Calculated properties

formula  symmetry  functional  result
Cu2RuNi  I4/mmm  DFT (PBEsol)  second-order elastic constant C12 198.4 GPa; second-order elastic constant C13 189.2 GPa; second-order elastic constant C33 249.1 GPa; second-order elastic constant C44 116.6 GPa; maximum local spin moment 0.899 μB; polarization-averaged intraband plasma energy 3.459 eV
Ag2NiRh  P4/mmm  DFT (PBEsol)  second-order elastic constant C12 110.4 GPa; second-order elastic constant C13 143.7 GPa; second-order elastic constant C33 203.8 GPa; second-order elastic constant C44 80.85 GPa; maximum local spin moment 0.559 μB; Poisson's ratio (Voigt–Reuss–Hill average) 0.348